First-principles data

amorphous InGaZnO4 with a low mass density of 5.53 g cm⁻³, Ga atom (bonded to 4 O; 3.05 Å from the defect) at interstitial H (charge +1; as a hydroxyl; nearest metals In at 2.6 Å, In at 2.6 Å, Zn at 2.8 Å, Ga at 3.0 Å and Ga at 3.0 Å) by HSE06 on r2SCAN geometries (remark: such values missed their lab check; a learned potential made the glass) => quadrupole coupling C_Q of ⁷¹Ga -11.2 MHz